DFT results

perfect crystal of CsCl-type IrAl, pulled normal to (111) at 0 K with the lateral lattice held and no shear, in its smallest cell, which allows no slip by DFT-r2SCAN -> mean lateral stress (at the highest normal stress, tension positive) 24.0 GPa